6-atom W cluster on the bare, p(2×2)-reconstructed Si(100) surface with buckled dimers, most stable configuration found, no reaction with the surface by HSE06+D3(BJ)//r2SCAN+rVV10 (remark: the same calculation in r2SCAN+rVV10 missed its lab check; an atom lies within the surface; rests on an intact structure that is metastable against reacting with the surface; the program warned about an electronic state) -> per-atom atomisation energy of the adsorbed cluster into gas-phase atoms, leaving the clean slab 6.47 eV, splitting energy into 4-atom + 2-atom adsorbed clusters 1.76 eV
a 5-atom Pt cluster on bare TiN(100), lowest form found, unreacted with the surface by DFT (PBEsol) (remark: the same calculation in r2SCAN+rVV10 missed its lab check; a larger cell may hold a lower, longer shape; the program warned about an electronic state) -> per-atom atomisation energy of the adsorbed cluster into gas-phase atoms, leaving the clean slab 5.24 eV
Ag_6 cluster adsorbed on a freestanding MoS₂ monolayer with a top-side S vacancy concentration of 1/16, most stable configuration found, no reaction with the surface by HSE06+D3(BJ)//r2SCAN+rVV10 (remark: the same calculation in r2SCAN+rVV10 missed its lab check) -> per-atom atomisation energy of the adsorbed cluster into gas-phase atoms, leaving the clean slab 2.16 eV